DFT results

We ran a collision-limit estimate on ωB97M(2)//PBE0-D3(BJ) on the gas-phase reaction FeCp(SiH3)(CO)2 → FeCp(CO)2 + SiH3 (remark: not checked against measurements; far from the other functionals) and found that its log10 of an upper bound on the high-pressure rate constant in s⁻¹ (200 °C) is -18.3, its log10 of an upper bound on the high-pressure rate constant in s⁻¹ (300 °C) is -11.8 and its log10 of an upper bound on the high-pressure rate constant in s⁻¹ (400 °C) is -7.2.
When Mo(i) in m-hafnium(IV) oxide (μ_tot(q = 0) = 0 μB, μ_tot(q = -1) = 1 μB, q = 0 in a metastable atomic configuration) is calculated with r²SCAN (remark: a lower electronic state was found; the host also self-traps holes; such values missed their lab check), the emission width at 0 K (hole capture at charge -1) is 0.39 eV.
When the elementary step CH3NHCHCH2* + * → CH3NHCCH2* + H* on Ru(0001) is calculated with harmonic transition-state theory on r²SCAN+rVV10//rev-vdW-DF2 (remark: the same calculation in rev-vdW-DF2 missed its lab check on barriers), the log10 of the forward rate constant in s⁻¹ (200 °C) is 10.8, the log10 of the forward rate constant in s⁻¹ (300 °C) is 11.3, the log10 of the forward rate constant in s⁻¹ (400 °C) is 11.6, the log10 of the backward rate constant in s⁻¹ (300 °C, per site at unit coverages) is 6.9 and the log10 of the reaction probability per collision from the gas (300 °C) is 0.0.
When Ag(Zn) in zinc monoxide (ZnO) (charge +1, spin 1, about Cs symmetry, nucleus: Zn with 4 O at 1.95 to 2.03 Å, 3.24 Å from the atom with the most spin) is calculated with DD-PBE0 on HSE06 geometries, the quadrupole coupling eQVzz/h of ⁶⁷Zn is 15.0 MHz and the net spin on the atom (in its Voronoi cell) is 0.004 electrons.
When wurtzite Al0.67Sc0.33N alloyed with Y at 8.33% of the cation sites (no applied stress, one quasirandom Al28Sc16Y4N48 supercell, lowest-energy route found for polarity inversion of 48 f.u., path unconstrained) is calculated with r²SCAN+rVV10 (remark: not checked against measurements), the switching barrier is 62.4 meV per formula unit.
When the reaction C (second layer) + Si (top layer) → C (top layer) + Si (second layer) (direct exchange between the top two layers; the two bonded atoms swap places directly, with no adatom or vacancy to help) on Cl-covered Si(001)-2×1, strained by +3.0% in its plane (2.51 nm² cell) is calculated with transition-state theory on HSE06-D3(BJ)//r²SCAN+rVV10 (remark: not checked against measurements), the log10 of the rate constant of crossing the barrier in s⁻¹ (400 °C) is -5.4, the log10 of the rate constant of crossing the barrier in s⁻¹ (600 °C) is -1.1, the log10 of the rate constant of crossing the barrier in s⁻¹ (800 °C) is 1.6 and the log10 of the rate constant of crossing the barrier in s⁻¹ (1000 °C) is 3.4.
When Si-Ge bond oxidation in an aqueous medium with H2O2 as the oxidizing agent (SiGe represented by a SiH2(GeH3)-GeH3 cluster) (with 3 extra water molecules treated explicitly, 1 mol L⁻¹ etchant, oxidation via a multistep mechanism) is calculated with ωB97M-V/C-PCM//B3LYP-D4 (remark: this method missed its lab check; in ωB97M-V/SMD it lies below a neighboring minimum, so is no barrier from that side), the Gibbs energy of the first transition state relative to the separated reactants (Si-O forms and 2 H transfers, 25 °C) is 106.7 kJ/mol.
When a C atom (in C9H24HfN3; bonded to 3 H and N; one of 3 alike) of the adsorbed product of the step Hf(NEtMe)4 → Hf(NEtMe)3* + NEtMe* on bare Si(100) p(2×2) surface with tilted dimers (at a coverage of 0.85/nm²) is calculated with r²SCAN+rVV10 (remark: the product may have lower forms), the bond length C-H is 1.10 Å, the bond length C-N is 1.46 Å and the height above the adsorbate-free surface's top heavy atom is 2.2 Å.
When the gas-phase dissociative electron attachment e⁻ + SiMe(SH) → Si(SH) + CH3⁻ is calculated with CCSD(T)//ωB97X-D3(BJ) (remark: not checked against measurements), the thermochemical threshold energy at 0 K is 3.00 eV.
We ran HSE06 on Sb(Al) in ScAl7N8 (Cm) (ordered-alloy cell, site 2a, N coordination number 4, mean interatomic distance to these N atoms 1.91 Å) (remark: the host's gap may be too narrow) and found that its transition level above valence band (+2/0) is 2.99 eV and its transition level below conduction band (+2/0) is 2.38 eV.
When oxygen-vacancy–fluorine complex near the amorphous SiO2/amorphous InGaZnO4 interface (model no. 2) (3.2 Å from interface 1 on the amorphous InGaZnO4 side) is calculated with HSE06 (remark: one site in one model; a nearby site is lower; a lower state of another sort isn't counted; a lower structure may be missing; includes a wider rearrangement of the stack; not checked against measurements), the binding energy (positive if bound) relative to interstitial F 7.0 Å into the amorphous InGaZnO4 (Fermi level at the VBM of amorphous InGaZnO4) is 0.40 eV and the binding energy (positive if bound) relative to interstitial F 7.0 Å into the amorphous InGaZnO4 (Fermi level at mid-gap of amorphous InGaZnO4) is 3.48 eV.
We ran r²SCAN + transition-state theory with r²SCAN vibrations on V(Ni) in trinickel silicide (Ni3Si) (Pm-3m) (remark: this method missed its lab check on diffusion in compounds; uses lower magnetic states in which it wasn't relaxed) and found that its log10 of the defect's own diffusion coefficient in cm²/s at 300 °C is -11.0.
We ran r²SCAN+rVV10 on isolated Na atom on defective free-standing ML 1T-TiS2 (one V_S, upper S sublayer) (as-landed position, atom supplied from below) (remark: this method missed its lab check) and found that its height above the sheet's mid-plane is -3.22 Å.
When a Pt atom (bonded to 12 Pt at 2.73 to 2.85 Å; 4.5 Å into the electrode from the electrode's outer plane) in a stack of Pt(111)/amorphous SiO2/Pt(111) stack is calculated with r²SCAN ΔSCF (remark: atoms' shifts narrowly missed their lab check; one small model of the interface; the stack has a lower, rebuilt form), the core-level Pt 4f binding-energy shift (relative to the mean line inside the electrode) is 0.00 eV.
We ran PBE0-D3(BJ)/SMD//B3LYP-D4 on the reaction in which H2SO5 oxidizes the Si-Si bond of the silicon model cluster SiH2(SiH3)-SiH3 in water (microsolvated by 3 additional waters, 1 M etchant with its components preassociated, oxidation in a single step) (remark: this method missed its lab check) and found that its Gibbs energy barrier at 25 °C (largest rise from the reactants or any minimum reached first) is 113.0 kJ/mol and its log10 of the Eyring rate per bond in s⁻¹ (25 °C, 1 mol/L of preassociated etchant) is -7.0.
When an In atom (bonded to 5 O; 3.70 Å from the defect) at interstitial H (charge -1; as H on metal; nearest metals In at 1.8 Å, Zn at 2.7 Å, Zn at 2.7 Å, Ga at 2.9 Å and Ga at 3.3 Å) in low-density a-InGaZnO4 (ρ = 5.24 g/cm³) is calculated with r²SCAN (remark: such values missed their lab check, which had only other elements; a learned potential made the glass; usually not the lowest form at this charge), the quadrupole coupling C_Q of ¹¹⁵In is 176 MHz and the field-gradient asymmetry η is 0.26.
We ran HSE06-D3(BJ)//r²SCAN+rVV10 on the reaction O-H* + Ru(acac)3 → O-Ru(acac)2* + Hacac (Ru(acac)3 = tris(acetylacetonato)ruthenium) at a full inhibitor layer of bis(dimethylamino)dimethylsilane (bound by SiMe2(NMe2)2 + H* → SiC4H12N* + C2H7N; 0.7 per nm²) on methylated amorphous SiO2 (a model of SiOCH), with 2.8 Si-CH3 and 1.4 OH per nm² (1.45 nm² cell) (remark: not checked against measurements; crowded by its periodic images; one patch of a glass that a learned potential made; the slab may have a lower form) and found that its activation barrier (from the adsorbed state) is 2.68 eV.
When an O vacancy with added 2 H near the interface of HfO2 on Si(001) (0.3 Å into the amorphous HfO2 from interface 1, the upper (001) face of Si against HfO2) is calculated with HSE06 (remark: one site in one model; the defect moves or rebonds away from this site; a nearby site is lower; not checked against measurements), the binding energy (positive if bound) relative to 2 separate atoms of interstitial H 6.9 Å into the amorphous HfO2 (Fermi level at the CBM of Si) is 0.98 eV.
When the reaction SiFClBr2(g) → SiClBr2(g) + F(g) is calculated with r²SCAN-D4//ωB97X-D3(BJ) (remark: not checked against measurements), the bond dissociation energy at 0 K is 6.29 eV.
When an Al atom (bonded to 5 O at 1.79 to 1.97 Å; 1.4 Å into the amorphous Al2O3 from the interface) in a stack of Al2O3 on Ga-terminated GaSb(001) is calculated with r²SCAN ΔSCF on HSE06 geometries (remark: atoms' shifts narrowly missed their lab check; one small model of the interface; the frozen core made Al's shifts 12% off in test molecules), the core-level Al 2p binding-energy shift (relative to the mean line inside the amorphous Al2O3) is -0.18 eV.
When Pca2₁ Hf0.5Zr0.5O2 with 3.12% Sr on cation sites, compensated by vacancies on 1.56% of O sites (film orientation (111), biaxial strain -1%, alloy model: one Zr16Hf15SrO63 SQS, domain state: single, tensor axes: 1 = long axis, 3 = P direction from the fluorite reference) is calculated with LDA (remark: not checked against measurements), the piezoelectric constant d33,f of a clamped film (along its normal) is -2.92 pm/V.
When an O vacancy in a stack of amorphous Al2O3 sandwiched between Mo(110) electrodes, with an excess of 6.2 O per nm² (interface #1, 6.0 Å from the electrode's outermost atomic layer, in amorphous Al2O3, CN = 3 (Al), 8.9×10¹³/cm²) is calculated with r²SCAN (remark: one site in one model; includes a wider rearrangement of the stack; a lone defect's would differ; not checked against measurements), the formation energy at the electrode's Fermi level (against O2 molecules) is 5.54 eV, the scavenging energy to move this site's O into the electrode (negative if favourable) (between the electrode's inner atoms) is 4.41 eV and the energy to move this site's O to the nearer interface (negative if favourable) is 0.77 eV.
We ran optB88-vdW//rev-vdW-DF2 on the elementary step MoOCl4* + * → MoOCl3* + Cl* on Mo(111) (remark: the same calculation in rev-vdW-DF2 missed its lab check; it probably has a faster way to split; no saddle, as the path falls straight to the products; a reactant or product has no intact minimum; further bonds break past the saddle) and found that its energy of the proposed path's top relative to the gas-phase reactant is -6.57 eV.
When a Zr atom (bonded to 7 O at 2.06 to 2.39 Å and 1 H at 2.15 Å; bonded to the added H; 6.1 Å into the orthorhombic Hf0.5Zr0.5O2 from the interface) at interstitial H (charge -1; 4.1 Å into the orthorhombic Hf0.5Zr0.5O2 from the interface) in a stack of orthorhombic-phase (100) Hf0.5Zr0.5O2 on top of a-SiO2 is calculated with PBEsol ΔSCF on HSE06 geometries (remark: atoms' shifts narrowly missed their lab check; one small model of the interface; the alloy is an ordered stand-in), the core-level Zr 3d binding-energy shift (relative to the same atom without the defect) is -0.14 eV, the initial-state part of the Zr 3d shift (relative to the same atom without the defect) is 0.00 eV and the final-state (screening) part of the Zr 3d shift (relative to the same atom without the defect) is -0.14 eV.